crystal; space group; case; theory; remark; net spin moment [μB/atom]
TaMnCo2; Fm-3m; (110) surface, 8.3 Å film; GGA-PBEsol; -; 1.2
orthorhombic K2MnI3Cl3; Fmm2, #42; -; N12; -; 0.3
tetragonal Sr2MnTeO6; I4/m, #87; -; r²SCAN; not the ground state; 0.5
monoclinic Li3SbNi2O6; C2/m, #12; (010)-oriented surface, 4.5 Å slab; LDA+U; -; 0.3
orthorhombic BaSr2RhO5; Immm, #71; (100)-oriented surface, 7.6 Å slab; optPBE-vdW; -; 0.1
monoclinic Fe2Pd8Ag; C2/m, #12; (100)-oriented surface, 13.2 Å slab; r²SCAN; -; 0.8
tetragonal Pt2Ni5; I4/mmm, #139; -; GGA-PBEsol; -; 0.5
rhombohedral HfZrVS6; R3, #146; freestanding sheet, thickness 1 layer; PBEsol+SOC; -; 0.1